Simulation summary

Q: What does r2SCAN+rVV10 give for a bilayer of α-In2Se3-type In2S3 (fourfold side up) on α-In2Se3-type In2S3 (fourfold side down) midway between AbBcA BaCcB and AbBcA CbAaC stacking (sites lettered from the bottom, anions in capitals, in an applied vertical field D/ε0, positive upward, atoms held fixed) (remark: not checked against measurements)?
A: The energy relative to AbBcA BaCcB stacking at 2 V/nm is 21.37 meV per unit cell.